Computed values

orthorhombic CaPtGe [Imm2], Ni substitutional on Pt, 1-in-8 replacement / r2SCAN+SOC / mean density of states in a window of roughly ±0.4 eV centred on E_F 0.387 states/eV per atom
Nb2W5C2N5 [P-6m2] / MACE-MPA-0 (machine-learned potential) / elastic constant C44 114.7 GPa / VRH Poisson's ratio 0.321
monoclinic Ca2LaRuO6 [Pc], Na substitutional on Ca (6-fold site), 1-in-8 replacement / r²SCAN (remark: not the ground state) / substitution energy 3.94 eV
SrGeV2O8 [C2/m] / r²SCAN (remark: doubtful) / m_e* 2.90 m₀
monoclinic Y8IrZn2(110) [C2/m], d_slab = 4.8 Å / N12 (remark: doubtful: it includes the strain energy of another functional's geometry) / E_surf 1.14 J/m^2
SrCrF6 [R-3m], (11-20) surface, 3.6 Å film / PBEsol+SOC / ionization potential 6.77 eV
trigonal La3RhAg2In3 [P31m], neutral missing Ag atom, supercell size: 27 atoms, reference: pure elements / GGA-PBEsol / defect formation energy 0.95 eV
KTlCl4 [I41/a], (001) surface, 15.1 Å film / HSE / calculated E_g^dir 3.979 eV
Ag2Zn2Sn [P4/mbm], Au substituting for Zn, 1 in 12 / r²SCAN (remark: doubtful) / substitution energy -0.60 eV
monoclinic Ni2P2O7(110) [C2/m], d_slab = 9.9 Å / r²SCAN (remark: not the ground state) / magnetic moment 0.36 μB/atom
orthorhombic Sc8As2SeS5 [Immm] / r²SCAN / D_calc 4.117 g/cm^3 / mean distance to the closest neighbouring atom 2.641 Å / cell length a 7.528 Å / lattice parameter b 7.534 Å / lattice constant c 10.65 Å / average distance from Se to its 6 nearest neighbors 2.716 Å
trigonal Ti3IrCo2(10-10) [P-3m1], d_slab = 11.0 Å / vdW-DF-cx (remark: doubtful: it includes the strain energy of another functional's geometry) / E_surf 2.58 J/m^2
trigonal W3SnS7Se [P3m1], neutral missing W atom (site 2 of 3), supercell size: 36 atoms, reference: pure elements / PET-MAD-S 1.6 (machine-learned potential) (remark: doubtful: it includes the strain energy of another functional's geometry) / defect formation energy 5.28 eV
Sc3Ir2Co [P-3m1] / HSE / magnetic moment 0.10 μB/atom
rhombohedral MoRuCoAl9 [R3], Fe substitutional on Co, 1-in-4 replacement / r2SCAN+rVV10 (remark: doubtful: it includes the strain energy of another functional's geometry) / substitution energy 0.09 eV
tetragonal TaNi4Al5(110) [P4/mmm], d_slab = 6.0 Å / r2SCAN+rVV10 (remark: doubtful: it includes the strain energy of another functional's geometry) / E_surf 2.16 J/m^2
ZnHg5Te6 [P31m] / GGA-PBEsol / ΔE_f -0.18 eV atom⁻¹
orthorhombic LaPdSiGe [Amm2] / rev-vdW-DF2 (remark: doubtful: it includes the strain energy of another functional's geometry) / enthalpy of mixing ΔH_mix from the Cmcm end members LaPdGe2 and LaPdSi2 13.41 meV per atom
monoclinic Ag7AuGe2Sb [Cm] / GGA-PBEsol / bulk modulus K 106 GPa
double perovskite Sr2GdRuO6, neutral Gd on the Sr site, supercell size: 40 atoms, reference: pure elements / GGA-PBEsol (remark: not the ground state) / defect formation energy -1.58 eV
HgGaTeI, two-dimensional crystal / DFT-LDA (remark: doubtful) / electron affinity χ 4.27 eV
rhombohedral Co2NiAl5 [R-3m] / r²SCAN / mean density of states in a window of roughly ±0.4 eV centred on E_F 0.624 states/eV per atom / spin polarization near E_F -47.33 % / highest spin moment of any atom 1.779 Bohr magnetons
trirutile MgTa2O6, Re substitutional on Ta, 1-in-8 replacement / HSE (remark: doubtful: it includes the strain energy of another functional's geometry) / substitution energy 5.78 eV
monoclinic Ca2Ir2InSn3(010) [Cm], d_slab = 10.8 Å / r2SCAN+D3(BJ)-ATM / E_surf 1.34 J/m^2